DFT results

According to r²SCAN+rVV10, the (0001) surface plane of ScGeTe$_{3}$ [#148] has a surface energy of 0.14 J m-2.
According to r²SCAN+rVV10, In$_{3}$Se$_{4}$ [#166] has a particle elongation (Gibbs–Wulff construction) of 1, a Wulff shape flatness of 3.03, an area fraction of the dominant facet family in the Wulff shape of 61 %, a weighted surface energy of the Wulff shape of 0.276 J m-2, a nanoparticle formation energy (size 5 nm) of -0.586 eV per atom and a Wadell sphericity of the Wulff polyhedron of 0.73.
According to r2SCAN, the (010) surface plane of Ag$_{2}$Mo$_{2}$O$_{7}$ [#2] has a surface energy of 0.34 J m-2.
At the optB86b-vdW level, ScSbS$_{3}$ [#11] shows a mass density of 3.77 g cm⁻³ and an energy relative to competing phases of 43 meV/atom.
At the r2SCAN level, La$_{4}$Ir$_{6}$O$_{19}$ [#197] shows a magnetic moment per atom of 0.07 Bohr magnetons per atom.
At the r²SCAN+rVV10 level, MgScAlO$_{4}$ [#11] shows a magnetic moment per atom of 0.00 Bohr magnetons per atom.
According to HSE06, as a correction to r²SCAN, the (21$\bar{3}$4) surface plane of Gd$_{3}$YO$_{6}$ [#148] (remark: about 0.3 eV less on a face of like energy) has an electron affinity (EA) from the HSE06 hybrid functional of 0.32 eV and an IP (HSE06) of 5.83 eV.
According to r2SCAN, Nb3Si2 [P4/mbm] has a bulk modulus B of 203 GPa.
According to r2SCAN, the (110) surface plane of Hf$_{3}$Ni$_{4}$As$_{4}$ [#71] (NM calculation) has a surface energy of 0.90 J m-2.
At the r²SCAN+rVV10 level, the (100) surface of HgCd3Te4 [P-43m] shows an EA (semi-local DFT) of 4.52 eV and an E$_{vac}$ − E$_{VBM}$ (semilocal DFT) of 5.23 eV.
At the r2SCAN level, LaGeSb [#63] shows a shear elastic modulus of 41 GPa and a modulus of elasticity in tension of 103 GPa.
At the r2SCAN level, the (010) surface plane of Sr$_{2}$GeO$_{4}$ [#33] shows a surface energy of 0.95 J m-2.
According to band alignment in G0W0 (on r²SCAN's bands), the (110) surface plane of Be$_{2}$PbSiP$_{4}$ [#82] (remark: from the mean of two faces 0.4 eV apart) has a quasiparticle ionisation energy (IE) from G_0W_0 of 6.02 eV and an EA (G0W0) of 5.22 eV.
At the r2SCAN level, ScWB$_{3}$ [#63] shows a bulk modulus B of 263 GPa.
According to the study of a defect in DD-RSH-CAM (with r²SCAN+rVV10's lattice and size correction), a missing Be atom in Ag$_{2}$BeSnSe$_{4}$ [#121] has a defect acceptor level above the VBM (DD-RSH-CAM) of 0.21 eV and a deepest defect level from the nearest band edge (DD-RSH-CAM) of 0.37 eV.
According to r²SCAN+D4, the (101) surface of VS3 [P21/m] (remark: may be polar) has a surface energy of 0.37 J m-2.
At the PET-MAD level, the (001) surface of Tl3Mo15Se19 [P21/m] shows an E$_{ads}$(H$_{2}$, molecular) (MLIP energies and geometries) of -0.21 eV.
At the r²SCAN+rVV10 level, RuTeSe [#198] shows a shear elastic modulus of 93 GPa and a modulus of elasticity in tension of 227 GPa.
According to r2SCAN, ThCoBN [P4/nmm] (no spin) has a calculated bandgap energy of 0.00 eV.
At the r2SCAN level, CaCuP [#194] shows a magnetic moment per atom of 0.00 Bohr magnetons per atom.
At the HSE06 level, SrCaSi [#62] shows a calculated direct band gap of 0.86 eV.
At the r2SCAN level, the (510) surface plane of AgCdGaTe$_{3}$ [#20] shows a surface energy of 0.30 J m-2.
According to RPBE, the (0001) surface plane of YHf$_{3}$N$_{4}$ [#194] has a RPBE molecular adsorption energy of N$_{2}$ of -0.97 eV.
According to DD-r²SCANH with spin-orbit coupling, Cu4Mo5O17 [P-1] has a bandgap difference (lowest direct − fundamental, DD-r2SCANH) of 0.02 eV.